Simulation summary

| formula | system | theory | remark | A_iso(⁴⁷Ti) [MHz] | dipolar hyperfine constant T for ⁴⁷Ti (A∥ = a_iso + 2T) [MHz] |
|---|---|---|---|---|---|
| anatase TiO2 | substitutional Co on the Ti site (Co_Ti), charge 0, spin 1/2, about C2v symmetry, nucleus: Ti with 6 O at 1.92 to 2.00 Å, 3.03 Å from the atom with the most spin, mean of 2 alike | DD-PBE0 on HSE06 geometries | hardly checked against measurements for such a metal; a lower, rearranged state exists | -2.87 | -0.34 |